Simulation summary

Compound & Symmetry & Case & Theory & Mean nearest-neighbour (NN) spacing [Å] & Average nearest-neighbor distance at the 4-coordinate As site [Å] \\
\hline
ordered In0.75Ga0.25As0.25Sb0.75 & Pmm2 & using the In3GaPSb3 cell parameters & GGA-PBE & 2.729 & 2.643 \\